Formula; Symmetry; Case; Theory; Remark; Result
ordered Hf0.5Zr0.5O2; Pc; Sr–Sc defect pair (Sr_Hf–Sc_Hf), polar orthorhombic phase, Hf and Zr in alternate (001) planes, charge 0, spin 1/2, about C1 symmetry, nucleus: Sc with 7 O at 2.02 to 2.27 Å, part of the defect, 3.75 Å from the atom with the most spin; PBEsol on HSE06 geometries; "not checked against measurements; a lower, rearranged state exists"; scandium-45 quadrupole coupling constant (QCC) 19.9 MHz
monoclinic HfO2; P21/c; C on O's site next to Sc on Hf's site, charge +2, spin 1/2, on the O site with 3 Hf at a mean 2.08 Å, about C1 symmetry, nucleus: Sc with 6 O at 2.04 to 2.24 Å and 1 C at 2.65 Å, part of the defect, 2.65 Å from the atom with the most spin; HSE06 hybrid DFT; "not checked against measurements; the sign means little, as η is near 1"; "scandium-45 quadrupole coupling constant (QCC) -20.3 MHz; EFG asymmetry parameter η 0.99"